Computed values

Calculations on the band of the bend of SiH bonded to C and two Si (mixed with the skeletal bend at C bonded to four Si; C-Si stretch of SiH2 bonded to C and Si; the highest in wavenumber of 3 such; one mode per cell) at the reacting site after the step Si2H6(g) → Si2H5* + H* (at the two atoms of one dimer (bare Si and bare C)) on adsorbate-free Si(001)-(2x1) (in-plane cell area of 2.4 nm²) with rev-vdW-DF2 (remark: the product may have lower forms) yield a harmonic vibrational wavenumber ν̃ of 797 cm^-1.
With r2SCAN + T-matrix and Boltzmann transport, we obtain for lead on the germanium site (Pb(Ge)) in zinc-blende Ge0.5Si0.5 (F-43m) (ordered model, charge q = 0, n_def = 1×10²⁰ cm⁻³) (remark: this method missed its lab check; the real, disordered material conducts heat much less well) a suppression of the phonon thermal conductivity at 300 K of 67 % and a Δ(1/κ) at 300 K of 16 m K/kW.
Calculations on H2O adsorbed on a full inhibitor layer of butylphosphonic acid (bound by BuPO3H2 + OH* → PC4H10O3* + H2O; 3.3 per nm²) on amorphous HfO2 surface with an OH density of 6.7 nm⁻² (A = 1.19 nm² per cell) with HSE06-D3(BJ)//r2SCAN+rVV10 (remark: r2SCAN+rVV10 missed its lab check on layers' densities and losses; includes a rearrangement of the surface; one patch of a glass that a learned potential made) yield an E_ads of the molecule (negative = bound) of -0.76 eV.
Calculations on the gas-phase bond fission of SOF4 yielding SOF3 + F with PBE0-D3(BJ)//ωB97X-D3(BJ) (remark: not checked against measurements) yield a 0 K bond dissociation energy of 3.52 eV.
Calculations on an O atom (in C4H12HfO4; bonded to C and Hf, and to Si of the surface) of reacted Hf(OMe)4 (turned into C4H12FHfO4 (with F from the slab, on Si)) on β-Si3N4(0001) with 6.0 F and 6.0 NH per nm² (adsorbed at a surface density of 0.67 × 10¹⁴ per cm²) with r2SCAN ΔSCF on r2SCAN+rVV10 geometries (remark: its lab check passed, but had no case like this; other products may be lower) yield a BE(O 1s) relative to E_vac of the surface prior to adsorption (single-line experimental calibration) of 538.26 eV.
With RPBE//rev-vdW-DF2, we obtain for *SiCl2CH3 → *SiClCH3 + *Cl over Cu(111) (remark: not checked against measurements) a surface reaction energy ΔE, each adsorbate in its own cell of 0.13 eV.
Calculations on an Y_Zr–V_O pair at the 180° domain wall lying in the (100) plane of the polar o-phase (Pca2₁) of ZrO2 (with the tetragonal pattern reversed and the polar layers in register, charge +1, defect at (0, 0, 0) and (-0.25, -0.25, 0.25) of the non-polar parent's cell, 3-fold O site, one defect per 51 Å² of wall, wall moving with oxygen crossing the cation plane) with PBEsol on r2SCAN+rVV10 geometries (remark: not checked against measurements; the wall slides freely from some places; uncorrected for its images' field, which can attract the wall) yield an overall energy barrier for the domain wall to pass the defect, easier direction of 1.110 eV and an overall migration barrier of the domain wall past the defect in the harder direction of 1.167 eV.
Calculations on the aqueous cleavage of the Si-O bond of Si(OH)3-OB(OH)2 (a cluster model of borosilicate glass) by F⁻ (3 further explicit waters, etchant at 1 mol/L, associative path) with B3LYP-D4/C-PCM (remark: this method missed its lab check) yield a G(top) − G(bottom) at 25 °C for the two points that set the ωB97M-V barrier of 57.3 kJ mol⁻¹.
With HSE06 ΔSCF on r2SCAN geometries, we obtain for an In atom (with a share of the trapped electrons; neighbours O at 2.06, 2.22, 2.23, 2.29 and 2.53 Å; nearest metal In at 2.82 Å; 2.01 Å from the defect) at an O vacancy (charge 0; the missing O was bonded to 3 In and 1 Ga; nearest metals In at 1.9 Å, In at 2.0 Å, In at 2.5 Å, Ga at 2.5 Å and Ga at 2.9 Å) in InGaZnO4 with an amorphous structure (remark: not checked against measurements; a learned potential made the glass) a ΔEB(In 3d) with respect to the pristine-film In average of -0.10 eV.
With r2SCAN, we obtain for fcc Tl (r2SCAN-relaxed structure) (remark: the lattice has imaginary phonons at 295 K in one or more functionals) a ⟨vF⟩ of 13.3 ×10⁵ m/s.
Calculations on a Zn atom (bonded to 4 O; 3.18 Å from the defect) at an O vacancy (charge +2; the missing O was bonded to 2 In and 2 Zn; nearest metals Zn at 1.7 Å, In at 2.6 Å, Ga at 3.0 Å, Zn at 3.1 Å and Zn at 3.2 Å) in amorphous indium gallium zinc oxide with an atomic ratio of In:Ga:Zn = 1:1:2 with r2SCAN (remark: not checked against measurements; a learned potential made the glass; includes a lasting rearrangement of the glass; without the cell's charged background, about 0.2 eV higher per unit of positive charge; with the core hole its sign may differ) yield a Zn 1s binding energy shift without final-state effects, relative to the Zn average in the defect-free film of 0.29 eV and a change in the atom's initial-state Zn 1s binding energy on introducing the defect of 0.07 eV.
Calculations on the aqueous cleavage of the Ge-Si bond of Ge(OSiH3)2(SiH3)-SiH3 (a cluster model of SiGe under its native oxide) by F⁻ (3 further explicit waters, etchant at 1 mol/L, associative path) with ωB97M-V/C-PCM//B3LYP-D4 (remark: this method missed its lab check) yield a ΔG(separated reactants → reactant complex) at 25 °C of 15.4 kJ mol⁻¹, a relative Gibbs energy of intermediate 1 (adduct, 25 °C, separated reactants = 0) of 15.0 kJ mol⁻¹, a Gibbs energy of the second transition state relative to the separated reactants (Ge-O forms and Ge-Si breaks, 25 °C) of 127.8 kJ/mol, a G(INT2) − G(separated reactants) at 25 °C (bond broken, new group on the center) of 116.6 kJ mol⁻¹ and a Gibbs free energy change from the separated reactants to the product complex at 25 °C of -17.4 kJ mol⁻¹.
Calculations on intact adsorbed SiF2 on bare NiAl(110) (coverage 1.08 per nm²) with r2SCAN on r2SCAN+rVV10 geometries yield a work function with the adsorbate present of 5.22 eV.
With rev-vdW-DF2//r2SCAN+rVV10, we obtain for the etch step (*O)SiF3 + COF2(g) → *OCOF + SiF4(g) (COF2 breaking the last Si-O back bond; once the site has reacted with 1 HF) on OH-terminated α-quartz SiO2(0001) (geminal silanols, 9.7 OH/nm²) (simulation cell of 1.44 nm²) (remark: not checked against measurements) a binding energy of the reactant to the surface (negative if bound) of -0.21 eV, a ΔE_rxn with reactants and products at infinite separation of -0.37 eV and a reaction energy before product desorption (relative to isolated reactants) of -0.06 eV.
With r2SCAN with spin–orbit coupling + a Boltzmann size-effect model, we obtain for ScRu3C (Pm-3m) (averaged over orientations, single crystal with fully diffuse surfaces) (remark: not checked against measurements; its bulk resistivity comes from a calculation that missed its lab check) a 295 K resistivity of a square nanowire, 5 nm × 5 nm cross-section of 40.0 μΩ cm, a 295 K resistivity of a square nanowire, 10 nm × 10 nm cross-section of 26.8 μΩ cm, a 295 K resistivity of a square nanowire, 20 nm × 20 nm cross-section of 20.1 μΩ cm and a 295 K resistivity of a square nanowire, 50 nm × 50 nm cross-section of 16.0 μΩ cm.
With r2SCAN, we obtain for F on O's site next to interstitial H in monoclinic ZrO2 (P21/c) (charge 0, on the O site with 3 Zr at 2.05 to 2.16 Å) a Bader atomic charge at a single O site (distance to defect centre: 2.8 Å) of -1.36 e, a ⟨q_Bader⟩ over 2 O atoms at 2.9 Å from the defect centre of -1.31 e, a Bader atomic charge at a single O site (distance to defect centre: 3.0 Å) of -1.31 e, a Bader atomic charge at a single Zr site (distance to defect centre: 3.0 Å) of 2.61 e, a Bader atomic charge at a single Zr site (distance to defect centre: 3.1 Å) of 2.65 e and a Bader atomic charge at a single O site (distance to defect centre: 3.2 Å) of -1.35 e.
With a mean-field microkinetic model on rev-vdW-DF2 (worse than guessing on published processes), we obtain for TiAl thermal ALD (Ti(CH3)Cl3 → Al(CH3)3) on Al-terminated gamma-TiAl(110) (doses: 10 Pa for 2 s then 100 Pa for 10 s, with 5 s purges) (remark: this model missed its lab check; growth from the precursor alone may be false; the model has no sink for the precursor's carbon, so any that stays limits growth; saturation is unsure, as dense layers rebuild the surface; no growth of TiAl, with solid TiC favoured; that may be false, as this functional puts deposition too far uphill; the precursor alone deposits more if its residues can form a compound; not yet steady) a net per-cycle Al growth at 200 °C of 0.011 atoms/nm², a net per-cycle Ti growth at 200 °C of 0.037 atoms/nm², a net per-cycle Al growth at 300 °C of 0.032 atoms/nm² and a net per-cycle Ti growth at 300 °C of 0.00 atoms/nm².
With r2SCAN+rVV10, we obtain for iron-doped HfO2 in the polar Pca2_1 phase, Fe on 18.8% of cation sites with compensating V_O on 4.69% of O sites (0 GPa, Hf26Fe6O61 quasirandom supercell, single configuration, single domain, 1-axis on the long axis, 3-axis on the polarization vector as defined from cubic fluorite) (remark: not checked against measurements) an elastic stiffness C11 of 292 GPa, an elastic stiffness C22 of 360 GPa, an elastic stiffness C33 of 359 GPa, an elastic stiffness C23 of 113 GPa, an elastic stiffness C13 of 79 GPa and an elastic stiffness C12 of 110 GPa.
With r2SCAN+rVV10//rev-vdW-DF2, we obtain for C2H6* on mixed Ru/Si-terminated RuSi(110) (CsCl structure) (remark: the same calculation in rev-vdW-DF2 missed its lab check on binding energies) a ΔG of adsorption at 200 °C and a pressure of 10 Pa, harmonic adsorbate model of 0.67 eV, a ΔG of adsorption at 300 °C and a pressure of 10 Pa, harmonic adsorbate model of 0.86 eV and a ΔG of adsorption at 400 °C and a pressure of 10 Pa, harmonic adsorbate model of 1.05 eV.
With HSE06, we obtain for one added water molecule (whole or as two hydroxyls) in amorphous In-Ga oxide (In:Ga = 1:2) (at a site beside a void where it rests at charge 0 as two hydroxyls, with O bonded to Ga at 1.92 Å, Ga at 2.12 Å, In at 2.48 Å, and O bonded to Ga at 1.98 Å, Ga at 1.98 Å) (remark: a learned potential made the glass; not checked against measurements, and a related check on crystals missed; one site in one model) a ΔE(molecule → 2 OH) of -1.15 eV.
With HSE06 on r2SCAN geometries, we obtain for an In atom (bonded to 6 O; 3.22 Å from the defect) at interstitial H (charge +1; as a hydroxyl; nearest metals In at 2.7 Å, In at 2.8 Å, In at 3.1 Å, In at 3.2 Å and In at 3.2 Å) in In2O3 with an amorphous structure (remark: such values missed their lab check, which had only other elements; a learned potential made the glass; includes a lasting rearrangement of the glass) a C_Q (e²qQ/h) of ¹¹⁵In of -78 MHz.
Calculations on the aqueous conversion of [Zn(C2H2O2S)(H2O)4] (octahedral, singlet, ligand bound by 1 carboxyl O and 1 thiol S) to [Zn(C2H2O2S)(H2O)3] (trigonal bipyramidal, singlet, ligand bound by 1 carboxyl O and 1 thiol S) (balanced by liquid water; ligand, in any protonation state: thioglycolate) with LC-ωPBE-D3(BJ)/SMD//B3LYP-D4 with no outer waters (remark: not checked against measurements) yield a standard Gibbs free energy change at 25 °C of -15.6 kJ mol⁻¹.
Calculations on a shorted capacitor of tetragonal (P4mm) BaTiO3 (001) between Co-ended CoAl(001) electrodes (16 cation planes thick, ending in TiO2 below and BaO above, CsCl-type CoAl strained to fit the film, abrupt single-domain model) with r2SCAN+rVV10 (remark: not checked against measurements; carriers spilled into the film in r2SCAN+rVV10, so barriers and fields reflect a pinned band edge, not the interface; sensitive to spin) yield a difference in average electron barrier height of the two interfaces (polarization up minus down) of -0.10 eV.
Calculations on Mo(OH) adsorbed on Mo(111) with RPBE//rev-vdW-DF2 (remark: the same calculation in rev-vdW-DF2 missed its lab check) yield a formation energy with Mo(s), H2O(g) and H2(g) as reference states of -1.09 eV.
With rev-vdW-DF2, we obtain for Br in place of one Al atom in the top plane of the Al-terminated Al3Ta(110) surface (Br relaxes off the site) (remark: this method missed its lab check on pure metals) an incorporation energy of Br in place of Al (Br supplied by gaseous HBr minus ½ H2, displaced atom going to crystalline Al) of -0.40 eV and a segregation energy ΔE_seg referenced to a like site 5.3 Å beneath the surface (negative values favour this site) of -3.95 eV.
With r2SCAN, we obtain for wurtzite Al0.67Sc0.33N containing 8.33 at.% lanthanum relative to total cations ((0001) film, equibiaxial strain +1%, one SQS realization, cell contents Al28Sc16La4N48) (remark: the same calculation in r2SCAN+rVV10 missed its lab check) a high-frequency dielectric constant perpendicular to the c axis of 5.44 and an out-of-plane optical dielectric constant (parallel to c) of 5.58.
With dielectric-dependent range-separated hybrid r2SCAN, we obtain for substitutional NH on the Se site in a freestanding 2H-WSe2 monolayer an equilibrium charge state at midgap of 0.00 e and a sole stable charge state of 0.00 e.
Calculations on cobalt on the gallium site (Co(Ga)) in wurtzite GaN (charge -1, spin 3/2, about C3v symmetry, nucleus: N with 4 Ga at 1.93 to 1.96 Å, 4.92 Å from the atom with the most spin, mean of 6 alike) with r2SCAN on HSE06 geometries yield a ¹⁴N quadrupole coupling constant e²qQ/h of -0.19 MHz and a ∫(ρ↑ − ρ↓) dV over the atom's Voronoi cell of 0.005 electrons.
With r2SCAN with half a core hole, we obtain for an O atom (neighbours Zn at 1.99 Å (which has 4 O), Zn at 2.04 Å (5 O), Zn at 2.05 Å (5 O), In at 2.14 Å (5 O); 3.56 Å from the defect) at an O vacancy (charge 0; the missing O was bonded to 2 In and 2 Zn; nearest metals In at 1.7 Å, Zn at 2.3 Å, In at 2.5 Å, Zn at 2.6 Å and Zn at 3.1 Å) in amorphous In-Zn oxide (In:Zn = 1:3) (1 eV broadening, energy scale calibrated to ZnO's measured peak) (remark: such values missed their lab check; a learned potential made the glass; it may ionize in a larger cell; includes a lasting rearrangement of the glass) an O K-edge onset energy (σ = 0.25 Mb) of 531.20 eV, an E_centroid (O K-edge XAS, 528–548 eV) of 538.57 eV and an O K-edge absorption peak energy (single peak) of 537.0 eV.
With RPBE//rev-vdW-DF2, we obtain for SiCl3OH* → SiCl3* + OH* on Si-terminated tetragonal MoSi2(112) an ETS relative to the gas-phase reactant of 1.18 eV.
Calculations on La2Ni5B4 (C2/m) (r2SCAN structure, axes b < c < a) with r2SCAN yield a ⟨vF⟩ of 3.19 ×10⁵ m/s.
With r2SCAN, we obtain for the migration of a lattice Al atom into a neighboring V_Al site in cubic Al1 Pt1 (P213) (migration path of 3.02 Å, initial-to-final site vector (-0.19, 0.31, 0.5) in crystal coordinates) (remark: not checked against measurements) a migration energy Em of 1.03 eV.